With optB88-vdW, we obtain for ordered CsZnAs$_{0.5}$P$_{0.5}$ (space group C2/m) (remark: doubtful: it includes the strain energy of another functional's geometry) a ΔE$_{mix}$ vs. P63/mmc CsZnP and P63/mmc CsZnAs of 2.077 meV atom⁻¹.